Computed values

PBEsol on HSE06 geometries predicts that Ca on Ga's site next to Si on Ga's site in β-Ga2O3 (C2/m) (charge +1, spin 1/2, on the Ga site with 4 O at a mean 1.84 Å and the Ga site with 6 O at a mean 2.00 Å, about C1 symmetry, nucleus: O with 3 Ga at 1.84 to 1.96 Å, 2.84 Å from the atom with the most spin) has an isotropic hyperfine parameter a for ¹⁷O of -8.40 MHz, an anisotropic part b of the ¹⁷O hyperfine interaction (A∥ = a_iso + 2b) of -14.5 MHz, a C_Q(¹⁷O) of 3.56 MHz and an atomic spin population (Voronoi partitioning) of 0.092 electrons. rev-vdW-DF2//r2SCAN+rVV10 gives the reaction AsH2C(CH3)3(g) → AsHC(CH3)3* + H* (dissociative adsorption; AsHC(CH3)3 goes to the In atom and H to the P atom) at two top atoms that face each other across a trough (bare In and bare P) on clean InP(110) surface (slab area 1.47 nm² per cell) (remark: r2SCAN+rVV10 missed its lab check on barriers) an activation energy E_a measured from the adsorbed state of 0.37 eV, a TS energy relative to isolated reactants of -0.49 eV and a backward energy barrier of 0.26 eV. optB88-vdW//rev-vdW-DF2 predicts that the reaction Sc(MeCp)3* → Sc(cyclo[C(CH2)CHCHCHCH])(MeCp)2* + H* on Al/Sc-terminated Al3Sc(111) precovered with 2.5 CH3CH(CH2)CH3 per nm² (cell cross-section 2.03 nm^2) (remark: the same calculation in rev-vdW-DF2 missed its lab check on clean surfaces' barriers; the surface itself rearranges; the layer rearranges into a higher form than its reference, and a lower one may exist; any barrier to entering the layer is left out) has an energy of the activated complex relative to the reactant in the gas phase of -0.59 eV. r2SCAN gives a Ga atom (bonded to 4 O; 3.61 Å from the defect) at interstitial H (charge +1; as a hydroxyl; nearest metals Ga at 2.3 Å, Zn at 2.6 Å, Zn at 2.6 Å, Ga at 3.0 Å and Zn at 3.3 Å) in amorphous gallium zinc oxide with an atomic Ga:Zn ratio of 2:1 (remark: not checked against measurements; a learned potential made the glass; without the cell's charged background, about 0.2 eV higher per unit of positive charge; with the core hole its sign may differ) an initial-state Ga 1s core-level binding energy shift relative to the Ga average in the defect-free film of -0.08 eV and a change in the atom's initial-state Ga 1s binding energy on introducing the defect of -0.07 eV. r2SCAN gives P in an interstitial position in Ru2Al3 (I4/mmm) (lowest-energy site, P coordinated by 2 Al and 4 Ru, P from PH3 with H2 as by-product) (remark: not checked against measurements) an energy of solution ΔE_sol (ZPE not included) of 2.62 eV and an E_sol (with ZPE) of 2.46 eV. HISS gives O-vacancy defect near the interface between Al2O3 and Si(001) (1.0 Å into a-Al2O3 from interface 2 (lower Si(001)/a-Al2O3 interface), site bonded to 2 Al and 1 Si) (remark: one site in one model; one charge is only metastable; a nearby site is lower; a lower state of another sort isn't counted; the same calculation in HSE06 missed its lab check) a Fermi energy relative to the Si VBM at which charge states +1 and 0 are equally stable of -0.60 eV. r2SCAN-D4/SMD//B3LYP-D4 predicts that neutral In–P bond hydrolysis in In(OH)2(H2O)–PH2 (InP cluster model) in water (hydrolysis in pure H₂O, 3 explicit waters in addition to the reactants) (remark: this method missed its lab check; includes the metal's uptake of water; the metal may hold too few waters) has a complexation free energy at 25 °C (reactant complex minus separated reactants) of -18.9 kJ mol⁻¹ and a G_rel of the product complex (25 °C, reference: infinitely separated reactants) of 17.6 kJ mol⁻¹. DD-r2SCAN predicts that the Au-Ga pair (Au_Si–Ga_Si) in diamond cubic Si (spin state with total moment 2 μB for defect charge 0 and 1 μB for defect charge -1) (remark: the spin is unsure; such values missed their lab check) has an E_em for electron capture at q = 0 (vertical, if radiative) of 0.34 eV, a vertical absorption energy for exciting an electron from the defect at charge -1 to the conduction band of 0.62 eV, a vertical PL energy, valence band hole captured by the defect at q = -1 of 0.53 eV and a Franck-Condon photoionization energy for hole release from charge 0 of 0.81 eV. LAK on r2SCAN geometries predicts that an O atom (bonded to 2 In and 1 Ga; 3.13 Å from the defect) at an O vacancy (charge +2; the missing O was bonded to 1 In and 2 Ga; nearest metals Ga at 1.7 Å, In at 2.3 Å, Ga at 2.9 Å, Ga at 3.0 Å and In at 3.5 Å) in a-In–Ga–Zn–O with cation ratio In:Ga:Zn = 3:2:1 (remark: such values missed their lab check; a learned potential made the glass) has a C_Q (e²qQ/h) of ¹⁷O of 4.35 MHz. RPBE-D3//r2SCAN+rVV10 gives ZrCl4 adsorbed on 4H-SiC(000-1), with one H on each top C atom (coverage 1.02 per nm², intact) (remark: not checked against measurements) a binding energy to the surface (negative if bound) of -0.47 eV. PBEsol ΔSCF on r2SCAN geometries predicts that F on O's site next to La on Hf's site in monoclinic HfO2 (P21/c) (charge 0, on the O site with 3 Hf at 2.04 to 2.14 Å, atom: Hf with 6 O at 2.05 to 2.16 Å and 1 F at 2.17 Å, 2.2 Å from the defect) (remark: such values missed their lab check, which had only other elements; the frozen core may make Hf's shifts 10 to 20% too large) has a Hf 4f binding energy shift with respect to the pristine bulk of 0.31 eV. DD-PBE0 on HSE06 geometries predicts that the N-Zn pair (N_O–Zn_Al) in α-Al2O3 (R-3c) (charge +1, spin 1/2, about C1 symmetry, nucleus: N with 1 O at 1.42 Å, 2 Al at 1.94 to 2.03 Å and 1 Zn at 2.22 Å, part of the defect and with the most spin) (remark: this charge is never the stable one) has an isotropic ¹⁴N hfcc of 32.7 MHz, a nitrogen-14 anisotropic hyperfine parameter (A∥ − a)/2 of 39.6 MHz, a ¹⁴N nuclear quadrupole coupling constant of -7.61 MHz and an atomic spin population (Voronoi partitioning) of 0.738 electrons. LAK on r2SCAN geometries predicts that an O atom (bonded to 1 In and 2 Ga; 3.80 Å from the defect) at an O vacancy with one H 3.7 Å away (charge -1; as H on metal; the missing O was bonded to 1 In, 1 Ga and 1 Zn; the metals nearest to the vacant site are In at 2.2 Å, In at 2.6 Å, Ga at 3.3 Å, Zn at 3.6 Å and Ga at 3.8 Å) in amorphous In-Ga-Zn oxide (In:Ga:Zn = 2:1:1) (remark: such values missed their lab check; a learned potential made the glass; it may ionize in a larger cell; metals trap two of the electrons, and in HSE06 such forms are almost never as stable as charge +1; includes a lasting rearrangement of the glass) has a C_Q (e²qQ/h) of ¹⁷O of 5.46 MHz. r2SCAN gives the 11 non-hydroxyl O atoms (those within 4 Å of the defect) at interstitial H (charge +1; as a hydroxyl; nearest metals Ga at 2.4 Å, Zn at 2.6 Å, Zn at 2.6 Å, Ga at 2.6 Å and Zn at 2.7 Å) in amorphous gallium zinc oxide with an atomic Ga:Zn ratio of 1:1 (remark: not checked against measurements; a learned potential made the glass; without the cell's charged background, about 0.2 eV higher per unit of positive charge) an average initial-state O 1s core-level binding energy shift relative to the same atoms in the defect-free structure of 0.16 eV. r2SCAN gives an O atom (bonded to 3 In and 1 Zn; 3.96 Å from the defect) at two interstitial H from a split H2 (charge 0; as one H on metal and a hydroxyl; the metals nearest to either H are Zn at 1.6 Å, Zn at 2.4 Å, In at 2.5 Å, Zn at 2.6 Å and In at 2.7 Å) in amorphous indium zinc oxide with an atomic In:Zn ratio of 2:1 (remark: such values missed their lab check; a learned potential made the glass) a C_Q (e²qQ/h) of ¹⁷O of -2.17 MHz and an EFG asymmetry parameter η of 0.88. TASK on r2SCAN geometries gives Zn-doped Si3Ge (P-4m2, 2.08% of Si sites substituted, 7.5×10²⁰ cm⁻³) (long-range-ordered alloy, q = 0 dopant with periodic images, nearest neighbors 2 Si and 2 Ge, r2SCAN lattice of the undoped host, site point group mm2, no SOC) (remark: not checked against measurements; another form is close in energy, and other methods may prefer it) a VBM shift upon doping, with host-core alignment of 0.259 eV, a spectral weight P_Km(k) of the valence band edge state of 86 %, a Zn contribution to the valence band maximum of 5.7 %, a doping-induced conduction band edge shift (aligned at the host cores) of 0.087 eV, a CBM spectral weight of 97 % and a proportion of the CBM wavefunction residing on Zn of 0.9 %. ωB97X-D3(BJ) predicts that the gas-phase ligand exchange SiH2I2 + Si(CH3)3[N(CH3)2] ⟶ SiH2IN(CH3)2 + SiI(CH3)3 has a bond length r(Si–I) (reactant 1, reacting bond) of 2.41 Å, a Mayer bond order of the reacting Si-I bond in the first reactant of 1.18, a Si Hirshfeld charge (first reactant) of 0.24 e, a d(Si–N) of the reacting bond in the second reactant of 1.74 Å, a MBO of the reacting Si–N bond in reactant 2 of 1.07 and a Hirshfeld charge at the Si center of the second reactant of 0.41 e. rev-vdW-DF2 gives H in place of one Si atom 4.2 Å below the Si-terminated TaSi2(10-12) surface (H sits at the side of the vacancy, whose formation is included) a Δz of H from the topmost clean-surface atoms (positive outward) of -3.39 Å, a H off-centering distance of 1.08 Å, a shortest H–Ta distance of 1.90 Å, a Bader charge of the hydrogen atom of -0.38 e and a maximum atomic displacement d_max in the host of 0.12 Å. r2SCAN+rVV10 predicts that polar orthorhombic (Pca21) Hf0.5Zr0.5O2 with Y on 12.5% of the cation sites and compensating vacancies on 3.12% of the O sites ((001) film at -2% biaxial strain, one quasi-random Hf14Zr14Y4O62 cell, lowest unconstrained path found for polarization reversal in 32 formula units) has a volume per cation at the transition state of 33.32 Å3 and a theoretical E_gap (at the transition state) of 4.08 eV. PBE0-D3(BJ)//ωB97X-D3(BJ) predicts that the reactant complex of the gas-phase oxidative addition Mo(EtCp)2 + Si2H6 → Mo(EtCp)2(SiH3)2 (triplet) (remark: not checked against measurements) has a 298 K enthalpy referenced to the isolated reactants of -11.6 kJ mol⁻¹. one-shot HSE06 on r2SCAN+rVV10 orbitals and geometries gives a free-standing Hf0.5Zr0.5O2 slab (parent phase: polar orthorhombic Pca21, orientation: (011), cation layers: 8) (unpassivated surfaces, -1.5% equibiaxial strain, polar direction c, Hf and Zr ordered in alternate layers) (remark: not checked against measurements; includes the effect of the field from its faces' net charge; it may have no barrier to the lower form; only metastable) a surface excess energy per unit area, averaged over both sides and referenced to the equally strained crystal of 1.699 J m⁻² and an E_rel (ref. bulk m-phase, P21/c, at zero strain) of 565.9 meV per cation. PBEsol + Kubo-Greenwood gives random substitution of nickel by molybdenum in NiAl (Pm-3m) (11.8 defects per 100 lattice sites, i.e. 24% of the Ni sublattice, static lattice, directionally averaged) a residual electrical resistivity of 121 uOhm cm and a ratio of residual resistivity ρ_0 to defect content of 10 μΩ cm per % of sites. RPBE//r2SCAN+rVV10 gives the etch step *Ta + *OH + HF(g) + NH3(g) → *Ta-F + H2O(g) + NH3(g) (HF turning OH into H2O, with NH3 as the proton's relay) on amorphous Ta2O5 with 4.7 OH per nm² (at a site with one Ta that starts bonded to O at 1.88, O at 1.89, O at 1.90, O at 1.91 and O at 2.05 Å, 1.27 nm² cell) (remark: not checked against measurements; a higher saddle may lie on the way; one patch of a glass that a learned potential made; the saddle covers only a later part of the step; the surface is metastable, as it has a lower form) a barrier height above the first point on the reaction path of -0.03 eV and a TS energy relative to isolated reactants of -1.09 eV. transition-state theory on rev-vdW-DF2 with r2SCAN+rVV10's prefactor gives a single Cr adatom on monolayer MoTe2 (remark: the same calculation in r2SCAN+rVV10 missed its lab check on barriers; a closer site of lower spin may have been missed) a single-path hopping rate in the most favorable direction at 25 °C of 1.2e+09 s⁻¹, a single-path hopping rate in the most favorable direction at 100 °C of 6.4e+09 s⁻¹, a single-path hopping rate in the most favorable direction at 250 °C of 4.2e+10 s⁻¹ and a single-path hopping rate in the most favorable direction at 400 °C of 1.2e+11 s⁻¹.